Computed values

| crystal | space group | case | functional | remark | ¹⁷O quadrupolar coupling constant C_Q [MHz] | Voronoi spin population of the atom [electrons] |
|---|---|---|---|---|---|---|
| α-Al2O3 | - | C_O-La_Al, charge +1, spin 1/2, about C1 symmetry, nucleus: O with 4 Al at 1.83 to 1.97 Å, 2.6 Å from the atom with the most spin | r2SCAN on HSE06 geometries | this charge is never the stable one | 2.42 | 0.044 |
| baddeleyite (ZrO2) | - | Nb_Zr-Si_Zr, charge -1, spin 1, about C1 symmetry, nucleus: O with 1 Si at 1.69 Å, 1 Zr at 2.16 Å and 1 Nb at 2.26 Å, 2.26 Å from the atom with the most spin | r2SCAN on HSE06 geometries | - | -3.87 | 0.059 |
| HfO2 | Pca21 | Lu on Hf's site, charge +1, spin 1, about C1 symmetry, nucleus: O with 3 Hf at 2.05 to 2.29 Å, 2.36 Å from the atom with the most spin | r2SCAN on HSE06 geometries | a lower, rearranged state exists; the electron may be partly the host's own | -4.89 | 0.306 |
| α-quartz SiO2 | P3221 | Zr_Si-K_i, charge 0, spin 1/2, about C1 symmetry, nucleus: O with 1 Si at 1.58 Å and 1 Zr at 1.98 Å, 1.98 Å from the atom with the most spin | r2SCAN on HSE06 geometries | this charge is never the stable one | -2.73 | 0.046 |